r²SCAN gives Rb2KTaSe4 [I-42m] a cell volume per atom of 35.1 Å³/atom. r²SCAN+rVV10 gives Rb$_{2}$MgTi$_{5}$O$_{12}$ [Imm2, No. 44] a cell volume per atom of 13.7 Å³/atom. r²SCAN gives Hf$_{12}$SeS$_{2}$ [R-3, No. 148] a cell volume per atom of 21.1 Å³/atom. r²SCAN predicts that Li$_{3}$Mn$_{2}$Fe$_{3}$O$_{8}$ [P-42m, No. 111] has a cell volume per atom of 9.2 Å³/atom. r²SCAN+rVV10 predicts that IrSCl [R3m, No. 160] has a cell volume per atom of 19.6 Å³/atom. r²SCAN gives KLi$_{2}$SrAs$_{2}$ [P-3m1, No. 164] (no spin) a cell volume per atom of 25.5 Å³/atom. r²SCAN predicts that CaAlGe [I4$_{1}$md, No. 109] has a cell volume per atom of 22.6 Å³/atom. r²SCAN predicts that Pt2InAl2 [P63/mmc] has a cell volume per atom of 18.4 Å³/atom. HSEsol gives Ca2SiSe4 [Pnma] a cell volume per atom of 27.7 Å³/atom. r²SCAN predicts that Nb$_{3}$Ru [Cmmm, No. 65] has a cell volume per atom of 16.9 Å³/atom. r²SCAN+rVV10 gives Rb2SiI6 [Fm-3m] a cell volume per atom of 39.1 Å³/atom. r²SCAN predicts that TlCoO$_{3}$ [Pnma, No. 62] has a cell volume per atom of 10.3 Å³/atom. r²SCAN gives Zr$_{2}$FeCo$_{3}$Si$_{4}$ [P-4m2, No. 115] a cell volume per atom of 13.4 Å³/atom. GGA-PBE gives Y2ScB4N [R-3m] a cell volume per atom of 11.9 Å³/atom. r²SCAN+rVV10 gives CsNaWS$_{4}$ [I-4, No. 82] a cell volume per atom of 30.8 Å³/atom. r²SCAN+U+rVV10 predicts that CoB$_{2}$O$_{3}$F$_{2}$ [R3, No. 146] has a cell volume per atom of 10.3 Å³/atom.